## pyrochlore indium disilicate, at p = 15 GPa
r²SCAN results
mean electron effective mass: 0.33 electron masses

## Mg2CdZnO4 (P3m1), -1.2% biaxial strain in the (0001) plane
vdW-DF-cx results
remark: doubtful: the differences between the cells may be largely numerical noise or rounding
mean electron effective mass: 0.24 electron masses

## Cd2Hg3ZnS6 (P3m1)
r²SCAN results
mean electron effective mass: 0.09 electron masses

## monoclinic CFSr (C2/m)
HSEsol results
mean electron effective mass: 0.82 electron masses

## C6Al2Cl10N2S4 (P-1), at 1.5 GPa
r2SCAN+D3(BJ) results
remark: doubtful
mean electron effective mass: 1.89 electron masses

## rhombohedral hexaiododisilane (R-3)
r2SCAN+D3(BJ) results
mean electron effective mass: 1.02 electron masses

## ZnWN2 (P63/mmc)
PBEsol results
remark: doubtful: the gap is so narrow that the bands may be inverted
mean electron effective mass: 0.44 electron masses

## trigonal F6NiScTl (P312)
PBEsol results
mean electron effective mass: 4.89 electron masses

## monoclinic ordered Sr3Si0.75Ge0.25O (Pm), +1.5% [001] uniaxial strain
r²SCAN results
mean electron effective mass: 0.21 electron masses

## monoclinic Bi3S3Sb (P21/m)
PBEsol results
remark: doubtful
mean electron effective mass: 0.26 electron masses

## monoclinic ordered Al1.5Ga0.5Se3 (Cm), (001) biaxial strain, ε = -1.5%
PBEsol results
mean electron effective mass: 0.37 electron masses

## monoclinic C6H2Cl2O4 (P21/c)
rVV10 results
mean electron effective mass: 3.19 electron masses